We ran scalar-relativistic ωB97M-V on an isolated neutral Hg–Tl atom pair (lowest electronic state found, head-on collision, vs. center-of-mass energy) (remark: not checked against measurements; lacks spin-orbit coupling, which matters here) and found that its distance of closest approach (at 1 eV) is 2.377 Å, its distance of closest approach (at 3 eV) is 2.158 Å, its distance of closest approach (at 10 eV) is 1.886 Å, its distance of closest approach (at 30 eV) is 1.625 Å and its distance of closest approach (at 100 eV) is 1.334 Å.
When a surface N atom (bonded to 2 H and Si, and to B of the adsorbate; donating an H bond to N; level with the adsorbate-free surface's top heavy atom) beside intact adsorbed BH3 on β-Si3N4(0001) (6.0 NH2/nm², 6.0 NH/nm²) (at a coverage of 0.67/nm²) is calculated with r2SCAN+rVV10, the bond length N-H is 1.02 Å, the bond length N-Si is 1.80 Å, the bond length N-B (to the adsorbate) is 1.63 Å and the hydrogen-bond length from H to its acceptor (donated to N) is 2.13 Å.